Computed values

With PBEsol ΔSCF on r2SCAN+rVV10 geometries, we obtain for an F atom (bonded to H, and to Ti of the surface) of intact adsorbed HF on bare (001) surface of C54-TiSi2 (coverage 0.64 per nm²) (remark: its lab check passed, but had no case like this; the thin slab distorts; the surface is metastable, as it has a lower form) a BE(F 1s) relative to the Fermi edge with single-line experimental calibration of 686.68 eV.